Compound, Space group, Functional, Result
K3NaBe2F8, P-3m1, r2SCAN + spin-orbit coupling, spin splitting of the valence band 0.00 meV; valence-band linear Rashba/Dresselhaus spin-splitting coefficient 0.00 eV Å; spin splitting of the conduction band 0.00 meV; spin-splitting parameter α of the conduction band 0.00 eV Å
C10H13N3O6, P1, r2SCAN + spin-orbit coupling, spin splitting of the valence band 1 meV; spin splitting of the conduction band 0.00 meV
Mg4 N4 Zr1, P-1, r2SCAN + spin-orbit coupling, spin splitting of the valence band 0.00 meV; valence-band linear Rashba/Dresselhaus spin-splitting coefficient 0.00 eV Å; spin splitting of the conduction band 0.00 meV; spin-splitting parameter α of the conduction band 0.00 eV Å
La7 Nb4 O28 Y5, Pm, r2SCAN + spin-orbit coupling, spin splitting of the valence band 0.00 meV; spin splitting of the conduction band 0.00 meV